Calculated properties

According to ωB97M-V//ωB97X-D3(BJ), the gas-phase ion-pair formation e⁻ + TeCl(OSiMe3) → TeCl⁻ + OSiMe3⁺ (rearranged) + e⁻ (remark: not checked against measurements) has a thermodynamic energy threshold E_thr at 0 K of 6.44 eV. According to r2SCAN-D4//ωB97X-D3(BJ), gas-phase ligand exchange between SiH2I2 and SiCl(CH3)3 to form SiH2ClI and SiI(CH3)3 (remark: not checked against measurements) has an enthalpy of activation at 298 K (singlet pathway, from separated reactants) of 162.0 kJ/mol. At the HSE06-D3//r2SCAN+rVV10 level, RuO4 on rutile SnO2(110) with a fluorinated surface of 4.7 terminal and 4.7 bridging F per nm² (coverage 0.78 per nm², intact) (remark: not checked against measurements; depends on the slab's thickness) shows an energy of adsorption, negative when adsorption is favorable of -0.48 eV. At the LAK on r2SCAN geometries level, a Zn atom (neighbours O at 1.90, 1.98 and 2.01 Å; nearest metal Zn at 2.72 Å; 1.9 Å from the defect) with the most spin in its sphere at an O vacancy with one H 4.0 Å away (charge 0; as H on metal; the missing O was bonded to 4 Zn; the metals nearest to the vacant site are Zn at 1.7 Å, Zn at 1.9 Å, Zn at 2.0 Å, In at 2.5 Å and Zn at 3.2 Å) in In-Ga-Zn oxide (amorphous, 5:1:6 metal atomic ratio) (remark: a learned potential made the glass; it may ionize in a larger cell; this form is never the stable one in HSE06) shows a s-orbital spin population in the atom's PAW sphere of 0.059 electrons, a p-electron spin moment of the atom within its PAW sphere of 0.057 electrons and a l = 2 spin population in the atom's PAW augmentation sphere of -0.001 electrons. According to PBEsol on HSE06 geometries, Hf on In's site next to interstitial O in bixbyite In2O3 (space group Ia-3) (charge 0, spin 1/2, on the In site with 6 O at a mean 2.19 Å, about C1 symmetry, nucleus: In with 6 O at 2.09 to 2.22 Å, 3.8 Å from the atom with the most spin) (remark: this charge is never the stable one; the isotropic part lacks core polarization) has a Fermi contact hyperfine parameter a of ¹¹⁵In of -36.0 MHz and a ¹¹⁵In anisotropic HF coupling A_aniso (A∥ = A_iso + 2A_aniso) of 3.29 MHz. At the r2SCAN+rVV10 level, Ge(100)-(2×1) whose dimer atoms each bear one Cl, after 3.1 O per nm² have adsorbed (1.28 nm² cell) (remark: a rebuilt layer, which a real surface needn't reach) shows a mean Bader charge per added oxygen atom bonded to 2 Ge of -1.26 e and an average O-Ge distance for added O with 2 bonded Ge neighbors of 1.776 Å. At the DFT (r2SCAN) level, substitutional Ti on Ru sites at the RuAl(110)/TiN(111) interface (N-terminated TiN) (substituting on the most open Ru site, one solute atom per 1.64 nm², matched at 13:21 surface cells, rotated by 11.3°, TiN strained by 1.7% and -1.2%) (remark: not checked against measurements; an idealized interface, with no sites tried inside the TiN) shows an impurity segregation energy with respect to a substitutional lattice site in bulk RuAl (negative if bound) of -0.60 eV. At the LAK on r2SCAN geometries level, a Zn atom (bonded to 5 O; to 4 O without the defect; 3.77 Å from the defect) at interstitial H (charge -1; as a hydroxyl; nearest metals Ga at 2.3 Å, Zn at 2.6 Å, In at 2.7 Å, Ga at 2.7 Å and Ga at 3.0 Å) in amorphous In-Ga-Zn oxide (In:Ga:Zn = 3:2:1) (remark: such values missed their lab check; a learned potential made the glass; it may ionize in a larger cell; metals trap two of the electrons, and in HSE06 such forms are almost never as stable as charge +1) shows a ⁶⁷Zn quadrupolar coupling constant C_Q of -17.9 MHz. At the RPBE//r2SCAN+rVV10 level, the etch step (*C)3Si• + PF5(g) → (*C)3SiF + PF4(g) (the dangling bond taking F from PF5) on 4H-SiC(0001):H (1 H per top Si) (0.98 nm² cell) (remark: r2SCAN+rVV10 missed its lab check on barriers; on the hexagonally stacked one of this polytype's two terraces; semilocal DFT tends to lower or remove radicals' barriers) shows an Ea (from the adsorbed state) of 0.65 eV, a TS energy relative to isolated reactants of 0.72 eV, an activation energy of the reverse reaction starting from the adsorbed products of 1.78 eV and an overall energy barrier (largest increase from any state to a subsequent one, including desorption) of 0.72 eV. At the hybrid DFT (HSE06) level, Hf_La-V_O in A-type La2O3 (charge 0, spin 1/2, on the O site with 4 La at a mean 2.39 Å, about Cs symmetry, nucleus: La with 6 O at 2.37 to 2.79 Å, with the most spin, mean of 2 alike) (remark: this charge is never the stable one) shows a Voronoi atomic spin population ρ of 0.133 electrons, a s-orbital spin population in the atom's PAW sphere of 0.001 electrons, an atomic p spin population ρp (PAW sphere) of 0.005 electrons, a d contribution to the site's PAW-sphere spin magnetisation of 0.048 electrons and a f-orbital spin population in the atom's PAW sphere of 0.008 electrons. According to DFT (PBEsol), the band of the bend of OH bonded to Si (mixed with the symmetric Si-O stretch of OH bonded to Si; the 6th highest in wavenumber of 6 such; one mode per cell) at the reacting site before the step Si-O-H* + HfCl4 → Si-O-HfCl3* + HCl (earlier: SiCl4 binds at O-H and loses Cl as HCl, then H2O replaces the grafted group's Cl with OH, releasing HCl (three times)) on OH-terminated α-cristobalite SiO2(101) with 4.9 single Si-OH groups per nm² (1.6 nm² cell) (remark: not checked against measurements) has an absolute IR intensity A per cell (E-field perpendicular to the surface) of 38 km/mol. According to r2SCAN with semicore states, a Zn atom (bonded to 4 O at 1.94 to 2.09 Å) in In-Ga-Zn oxide (amorphous, 1:3:6 metal atomic ratio) (defect-free, quenched sample 5) (remark: such values missed their lab check; a learned potential made the glass) has a ⁶⁷Zn quadrupolar coupling constant C_Q of 17.3 MHz. According to r2SCAN ΔSCF on r2SCAN+rVV10 geometries, a Cl atom (bonded to Al, and to Ru of the surface; one of 2 alike) of intact adsorbed AlMeCl2 on (2×2)-O_hcp/Ru(0001) at θ_O = 0.25 (coverage 0.99 per nm²) (remark: not checked against measurements) has a core-level Cl 2p3/2 binding-energy shift (relative to Cl bonded to Al in gaseous AlMeCl2, after adding the adsorbate-free surface's work function) of -1.86 eV, an initial-state part of the Cl 2p3/2 shift (relative to Cl bonded to Al in gaseous AlMeCl2, after adding the adsorbate-free surface's work function) of 0.89 eV and a final-state (screening) part of the Cl 2p3/2 shift (relative to Cl bonded to Al in gaseous AlMeCl2, after adding the adsorbate-free surface's work function) of -2.75 eV. According to rev-vdW-DF2, SiH2I on F-precovered (12.3 F/nm²) Ru/Si-terminated CsCl-type RuSi(110) (0.97 nm² cell) (remark: the surface itself rearranges; the layer rearranges into a lower form than its reference; an adsorbed state may be short-lived; the layer has a lower arrangement that the search missed; may include a further rebuilding of the surface) has an adsorbate net charge from Bader charge analysis of 0.51 e, a work-function difference between the surface with and without the adsorbate of -0.83 eV and a largest harmonic frequency of the adsorbed species of 2217 cm^-1. According to r2SCAN + transition-state theory, H interstitial in amorphous Sn-Zn-O (Sn:Zn = 1:2) (mean over samples) (remark: a learned potential made the glass; the activation energy is too high, to judge by measurements on In-Ga-Zn oxides) has a lg(D / cm² s⁻¹) at 100 °C for q = +1 of -15.8, a lg(D / cm² s⁻¹) at 200 °C for q = +1 of -12.8, a lg(D / cm² s⁻¹) at 300 °C for q = +1 of -10.9 and a lg(D / cm² s⁻¹) at 400 °C for q = +1 of -9.5. According to r2SCAN+rVV10, TaCl5 on a suspended single layer of WS2 (coverage 0.72 per nm², intact) has a d_min(Cl_ads···S_surf), nonbonded of 3.55 Å and a largest change in Ta-Cl bond length on adsorption of -0.004 Å. At the DFT (PBEsol) level, an A-step kink (close-packed edge, square microfacet) on (111) terraces of cubic Ir (space group Fm-3m) (unreconstructed, from the vicinal (15 13 23) surface with kinks 12.2 Å apart and terraces 8.9 Å wide, for the Ir atom with 11 neighbours within 3.25 Å) shows an outward relaxation perpendicular to the vicinal surface relative to the bulk-terminated position of 0.06 Å, a mean bond-length relaxation (d − d_bulk)/d_bulk of -0.2 % and an εd − EF (occupied states only) of -3.60 eV. At the r2SCAN+rVV10 with PBEsol's Born charges and ε∞ level, the perovskite phase of KTaO3 ((110) film at 0% biaxial strain, space group Pm-3m, pseudocubic axes a ≤ b, single domain at 0 K and fixed strain) (remark: this method missed its lab check; the soft mode is very sensitive to the pseudopotentials) shows a minimum principal static relative permittivity of 218, a median eigenvalue of the static permittivity tensor εs of 218 and a highest principal value of the static permittivity tensor of 225. At the ωB97M-V//ωB97X-D3(BJ) level, the product complex of the gas-phase ligand exchange Pt(CH3)2(cod) + AlH(CH3)2 → PtH(CH3)(cod) + Al(CH3)3 (singlet; cod: 1,5-cyclooctadiene) (remark: not checked against measurements) shows an enthalpy relative to the separated reactants at 298 K of -100.2 kJ/mol. At the ωB97X-D3(BJ) level, the gas-phase oxidative addition Ru(cod)(CO)2 + HCl → RuH(cod)Cl(CO)2 (cod: 1,5-cyclooctadiene) shows an internuclear distance R(Cl-H) of the ruptured bond in the reaction product of 4.04 Å, a Cl–H Mayer bond order in the product (broken bond) of 0.03, a Ru–Cl internuclear separation for the product's new bond of 2.48 Å, a Mayer bond order between the newly bonded Ru and Cl atoms in the product of 0.83, a Ru–H internuclear separation for the product's new bond of 1.59 Å and a Mayer bond order between the newly bonded Ru and H atoms in the product of 0.82. According to r2SCAN molecular dynamics, one impact of a neutral 50 eV Ar atom on hydroxylated monoclinic HfO2(-111), with 2.3 terminal OH, 2.3 bridging OH and 2.3 H2O per nm² (incident along the normal, aimed at a point 0.1 Å from the highest Hf atom, on a line that passes 1.78 Å from O 1.0 Å below the top and 0.10 Å from Hf 2.1 Å below the top, slab at 0 K, depths below the host's highest atom, negative above it) (remark: the pseudopotentials make the closest collision's repulsion too high; the total energy wasn't well conserved; one trajectory, not a mean) has a kinetic energy of the substrate at t = 26.8 fs of 22.87 eV, a kinetic energy of the substrate at t = 34.1 fs of 25.12 eV, a kinetic energy of the substrate at t = 40.6 fs of 23.67 eV, a kinetic energy of the substrate at t = 47 fs of 22.53 eV, a kinetic energy of the substrate at t = 53.4 fs of 20.22 eV and a kinetic energy of the substrate at t = 94.1 fs of 10.81 eV. At the RPBE on rescaled r2SCAN geometries level, cleavage along the (111) plane of cubic CuBe (space group Pm-3m) (cut between atomic planes 0.77 Å apart, with Cu outermost on one side and Be on the other) (remark: not checked against measurements) shows a relaxed W_sep (1×1 cell, total for the two surfaces) of 3.74 J m⁻², a rigid decohesion energy (sum over both surfaces, no relaxation) of 4.17 J m⁻² and a peak cohesive stress in unrelaxed cleavage, approximated by the stress at r2SCAN's peak-stress opening of 24.1 GPa. At the one-shot HSE06 on r2SCAN+rVV10 orbitals and geometries level, a free-standing (0001) film of 7 cation layers cut from α (corundum, R-3c) Al2O3 (indexed on a 4.8 × 4.8 × 13.0 Å cell, 2×2 cell, bare, doped with 1 Ga for Al per 78 Å² cell, dopants in the outermost cation layer) (remark: not checked against measurements) shows a solution energy (taking up β-Ga2O3 and giving off corundum) of -0.382 eV per Ga. At the DFT (r2SCAN) level, one additional S atom incorporated in an amorphous Ti35Al15N50 matrix (in one cell, at the most stable site, with nearby atoms Al 2.33, Ti 2.46, Ti 2.50, Ti 2.55, Ti 2.57, Ti 2.69 Å away) (remark: a most stable site has a host atom moved to another place, and a lower one may have been missed; a learned potential made the glass) shows a Bader atomic charge q(S) of -1.43 e, a S partial volume (approx.) of 13.7 Å^3, a change in the cell's magnetic moment on adding S of -2.05 μB and a Δr_max over all host atoms (found for N) of 3.29 Å.